1. α-cristobalite SiO₂(101) with 4.9 Q³ silanols/nm², O atom (in H3O2Si; bonded to H and O; accepting an H bond from O, donating an H bond to O) of the adsorbed product of the step O-SiH3* + H2O2 → O-SiH2(OOH)* + H2 (earlier: SiH3(NiPr2) binds at O-H and loses NiPr2 as HNiPr2), at a coverage of 0.61/nm²: PBEsol ΔSCF on r2SCAN+rVV10 geometries (remark: not checked against measurements; the product may have lower forms; less sure, as electrons probably drifted into a level that the hole pulls down) O 1s CLS vs. gaseous H₂O₂ (O site bonded to H and O) -1.47 eV
2. hexagonal La₂O₃, complex formed by a vacancy on the O sublattice and substitutional Si on the La site, charge +3, on the O site with 6 La at 2.73 Å and the O site with 4 La at 2.37 to 2.45 Å, atom: O with 1 Si at 1.68 Å and 3 La at 2.45 to 2.51 Å, 1.7 Å from the defect: r2SCAN ΔSCF (remark: such values missed their lab check) O 1s XPS chemical shift vs. the equivalent site in the defect-free crystal 1.62 eV, O 1s XPS chemical shift vs. the mean of all oxygen sites in the defect-free crystal 1.75 eV, initial-state component of the oxygen 1s XPS chemical shift, referenced to the same crystallographic site in the defect-free host 0.98 eV, final-state relaxation contribution to the O 1s BE shift from the perfect-lattice value at the same site 0.64 eV
3. Ga₂O₃ in the amorphous state, O atom (neighbours Ga at 1.83 Å (which has 4 O), Ga at 1.88 Å (4 O), Ga at 2.02 Å (4 O); H at 2.23 Å; 2.1 Å from the defect) at an O vacancy holding one H (charge +1; as H on metal; the missing O was bonded to 3 Ga; nearest metals Ga at 1.7 Å, Ga at 1.9 Å, Ga at 2.3 Å, Ga at 3.0 Å and Ga at 3.7 Å): LAK ΔSCF on r2SCAN geometries (remark: not checked against measurements; a learned potential made the glass; without the cell's charged background, about 0.2 eV higher per unit of positive charge) ΔBE(O 1s) relative to the O mean in the defect-free film 0.17 eV
4. HfO₂ (monoclinic, (001) orientation) on SiO₂ (amorphous), O atom (bonded to 1 Si at 1.61 Å and 1 Hf at 2.00 Å with an angle of 130°; 4.9 Å from the defect's centre; 0.8 Å into the amorphous SiO2 from the interface) at an O vacancy with added 2 H (charge +2; 0.1 Å into the monoclinic HfO2 from the interface) in a stack: PBEsol ΔSCF on HSE06 geometries (remark: atoms' shifts narrowly missed their lab check; one small model of the interface; includes this model's interface dipole) O 1s CLS vs. the average BE in the defect-free m-HfO₂ interior 0.60 eV, O 1s binding-energy shift excluding final-state screening, referenced to the average inside monoclinic HfO₂ without the defect -0.09 eV, final-state contribution to the O 1s core-level shift relative to the average line inside defect-free monoclinic HfO₂ 0.69 eV